DFT results

InP, Be–Se complex (Be(In)–Se(P)), charge 0, atom: Se with 1 Be at 2.47 Å and 3 In at 2.71 Å, part of the defect by r2SCAN meta-GGA => net Bader charge on Se in the ground state -0.87 e
2H-WSe₂, Re–H complex (Re(W)–Hᵢ), 2H polytype, at the measured lattice, charge 0, atom: Se with 2 W at 2.52 to 2.58 Å and 1 Re at 2.58 Å, 2.5 Å from the defect by r2SCAN meta-GGA => net Bader charge on Se in the ground state -0.47 e, defect-induced change in the Bader charge on selenium 0.07 e
ZnSe, vacancy–H complex (V(Zn)–Hᵢ), charge -1, atom: Se with 1 H at 1.48 Å and 3 Zn at 2.50 to 2.51 Å, 1.5 Å from the defect by r2SCAN meta-GGA => net Bader charge on Se in the ground state -0.38 e, defect-induced change in the Bader charge on selenium 0.42 e